First-principles data

LAK run on YLuF6 [P2/m] finished: mean atomic volume = 14.1 A^3/atom
GGA-PBEsol run on Zn2SeTe [P3m1], -1% biaxial strain parallel to (11-20) finished: lowest zone-center optical phonon frequency (negative if imaginary) = 41.87 cm⁻¹